Compound	Symmetry	Case	Functional	Q_Si (Bader, single atom at r = 0.5 Å from the defect centre) [e]	Q_O (Bader, single atom at r = 1.6 Å from the defect centre) [e]	Q_O (Bader, single atom at r = 1.7 Å from the defect centre) [e]	Q_O (Bader, single atom at r = 1.8 Å from the defect centre) [e]	Q_Si (Bader, single atom at r = 3.0 Å from the defect centre) [e]	q_Bader(Si) averaged over 2 atoms 3.1 Å from the defect center [e]
α-quartz SiO2	P3221	S on O's site next to interstitial H, charge -1	r2SCAN	3.09	-1.62	-1.63	-1.62	3.22	3.23